DFT results

4H-SiC (No. 186), Be–F complex (Be_{Si}–Fᵢ), 4H polytype, charge 0, spin 1/2, on the hexagonal site of Si, about Cs symmetry, nucleus: Be with 1 F at 1.52 Å and 2 C at 1.71 Å, part of the defect, 2.46 Å from the atom with the most spin
functional: DD-PBE0 on HSE06 geometries
⁹Be isotropic hyperfine interaction constant a: 1.26 MHz
⁹Be anisotropic hyperfine parameter b (A∥ = a + 2b): -1.10 MHz
C_Q(⁹Be): -2.34 MHz
Voronoi spin population of the atom: 0.036 electrons

a free-standing (201) film of 8 cation layers cut from antipolar orthorhombic (Pbca) HfO2, indexed on a 10.0 × 5.2 × 5.0 Å cell, with 3 H2O taken up on each face per 74 Å² cell
functional: r²SCAN+rVV10
remark: not checked against measurements; sensitive to the arrangement of H; the k-mesh can miss a band edge
electron affinity E_ea of the termination with the higher vacuum energy, using the bulk conduction band edge: 2.49 eV
electron affinity from the bulk CBM at the surface with the lower vacuum level: 2.12 eV

Mo2C (Pbcn), Pd migration by the vacancy mechanism, on Mo's site, paired with a vacancy of Mo, axes a < c < b
functional: r2SCAN
Bader charge on Pd at the saddle point: -0.09 e
magnetic moment of Pd at the transition state: 0 Bohr magnetons
V_rel (saddle point): -1.7 Å3
shortest Pd–C separation in the transition-state geometry: 2.12 Å

slab model of the tetragonal Hf₀.₅Zr₀.₅O₂ (101) surface (P42/nmc, free-standing, 6 cation layers), indexed on a 3.6 × 3.6 × 5.2 Å cell, Hf/Zr in alternating planes, bare, 1 Be_Hf + 1 V_O per 45 Å² cell, dopants in the middle layers
functional: r²SCAN+rVV10
remark: not checked against measurements; the doped film is only metastable
effective coordination number averaged over Be sites: 4.0
mean Be bond distance: 1.693 Å
average Bader charge of Be: 1.74 e
separation of the closest Be–V_O pair: 2.85 Å
mean bond-vector change far from the dopant atoms: 0.16 Å

amorphous In-Zn oxide (In:Zn = 1:1), In atom (with a share of the trapped electrons; neighbours O at 2.10, 2.13 and 2.24 Å; nearest metal In at 3.11 Å; 2.22 Å from the defect) at interstitial H (charge -1; as a hydroxyl; nearest metals In at 2.2 Å, Zn at 2.3 Å, Zn at 2.3 Å, Zn at 2.5 Å and Zn at 2.8 Å)
functional: HSE06 ΔSCF on r²SCAN geometries
remark: not checked against measurements; a learned potential made the glass; it may ionize in a larger cell; metals trap two of the electrons, and in HSE06 such forms are almost never as stable as charge +1; without the cell's charged background, about 0.2 eV higher per unit of positive charge
ΔE_B(In 3d) with respect to the pristine-film In average: -0.71 eV

ZrO₂ + 6.25 at.% Mg + 12.5 at.% Nb (cation basis), orthorhombic Pbca, antipolar, zero external stress, random alloy modelled by one Zr₂₆Nb₄Mg₂O₆₄ SQS
functional: r²SCAN+rVV10
remark: not checked against measurements
energy relative to the polar orthorhombic Pca2_1 phase: -7.3 meV per formula unit

amorphous Al3O3N, reaction Al-O + NH3 → Al-NH2 + H-O of one molecule with one Al-O bond, at one 1.77 Å bond picked as typical, with the attacked Al bonded to 3 O and 1 N, and the leaving O to 3 Al at angles of 112° and 114° to the bond
functional: transition-state theory on r²SCAN+rVV10
remark: not checked against measurements; a learned potential made the glass; other bonds change too; the search is unsure in glasses with a metal; includes the molecule's move from another atom, where it may react more easily; the attacked bond doesn't fully break; a higher saddle may lie on the way; no tunnelling or back reaction
log10 of the first-order rate constant in s⁻¹ at 400 °C for a molecule adjacent to the bond: -5.0
log10 of the first-order rate constant in s⁻¹ at 900 °C for a molecule adjacent to the bond: 2.9

CH3 adsorbed on Si-terminated CoSi2(111) precovered with 2.7 Me-amd per nm², 1.49 nm² cell, Me-amd: N,N'-dimethylacetamidinate
functional: RPBE//rev-vdW-DF2
remark: the same calculation in rev-vdW-DF2 missed its lab check on clean surfaces; the layer has a lower arrangement that the search missed; the clean surface's cell may differ in width
change in adsorption energy relative to the clean surface (positive = weaker binding): 0.02 eV

(0001) face of beta-Si₃N₄ carrying 6.0 NH₂ sites and 6.0 NH sites per nm², band of the free N-H stretch of hydrogen-bonded NH2 bonded to Si (the higher in wavenumber of 2 such; one mode per cell) at the reacting site before the step N-H* + N-Hf(NH2)3* → (N)2Hf(NH2)2* + NH3 (earlier: HfCl4 binds at N-H and loses Cl as HCl, then NH3 replaces the grafted group's Cl with NH2, releasing HCl (three times)), in-plane cell area of 1.5 nm²
functional: PBEsol
remark: not checked against measurements; rough, from few k-points
integrated IR absorption intensity per cell, summed over both in-plane polarisations: 43 km/mol

amorphous Ga₂O₃ (a-Ga₂O₃), Ga atom (bonded to 4 O; 3.19 Å from the defect) at an O vacancy holding one H (charge +1; as H on metal; the missing O was bonded to 3 Ga; nearest metals Ga at 1.8 Å, Ga at 2.1 Å, Ga at 2.4 Å, Ga at 3.2 Å and Ga at 3.5 Å)
functional: LAK on r²SCAN geometries
remark: such values missed their lab check; a learned potential made the glass
quadrupole interaction constant C_Q of the ⁷¹Ga nucleus: 15.8 MHz

Ti3SiC2 (P63/mmc), Bi migration by the vacancy mechanism, on Si's site, paired with a vacancy of Si
functional: optB86b-vdW on r²SCAN geometries
remark: the same calculation in r2SCAN missed its lab check; diffusion in real samples may be far faster
activation energy of diffusion with equilibrium vacancies, referenced to bulk Si: 2.97 eV

zinc-blende SiGe (No. 216), substitutional S on the Si site, an ordered alloy, charge +1, spin 1/2, about Td symmetry, nucleus: Ge with 3 Si at 2.39 Å and 1 S at 2.51 Å, with the most spin, mean of 4 alike
functional: PBEsol on HSE06 geometries
Voronoi spin population of the atom: 0.102 electrons